DFT results

compound & space group & theory & layer thickness between outermost nuclei [Å] & layer spacing in the crystal [Å] & shortest contact between layers [Å] \\
\hline
GeAsP & P21 & r2SCAN+rVV10 & 3.08 & 5.18 & 3.47 \\